## TlCl2Br (space group Cm), at 1.5 GPa
SevenNet-l3i5+D3(BJ) (machine-learned potential) results
remark: without LO-TO splitting
highest phonon wavenumber at q = 0 (without LO–TO splitting): 231 cm-1

## Y-Sc-Cu-Ga compound YScCu2Ga2 (space group P-3m1)
r²SCAN results
remark: without LO-TO splitting
highest phonon wavenumber at q = 0 (without LO–TO splitting): 244 cm-1

## rubidium gold fluoride Rb2AuF (space group R-3m)
SevenNet-l3i5 (machine-learned potential) results
remark: without LO-TO splitting
highest phonon wavenumber at q = 0 (without LO–TO splitting): 111 cm-1

## WAlS4 (space group C2/m)
GGA-PBEsol results
remark: without LO-TO splitting
highest phonon wavenumber at q = 0 (without LO–TO splitting): 437 cm-1